DFT results

1. InAlP₂ (space group No. 115), under uniaxial strain of -0.5% in the [001] direction: revPBE+D3(BJ) calculated E_g 1.68 eV; vs experiment: Al0.5In0.5P (alloy, F-43m): smallest direct gap 2.61 eV (film, 6e+17 carriers per cm³, p-type cladding layer in laser structure, photoreflectance)